First-principles data

| Formula | Space group | System | Functional | Remark | Result |
|---|---|---|---|---|---|
| PtSrTa | P4/nmm, No. 129 | - | HSE12s | - | atomic volume 25.6 Å³/atom |
| beta-Sn | I41/amd | +0.5% uniaxial strain along [100] | optB88-vdW | - | lowest optical-branch frequency at the BZ center (negative for an imaginary mode) 41.08 cm^-1 |
| C3Si2 | I-4m2, No. 119 | - | DD-RSH-CAM | - | computed Eg (direct) 2.782 eV |
| AgCu2InSn8 | I4/mmm, No. 139 | - | MACE-MPA-0 (machine-learned potential) | without LO-TO splitting | maximum zone-center phonon frequency (no LO-TO splitting) 126 cm^-1 |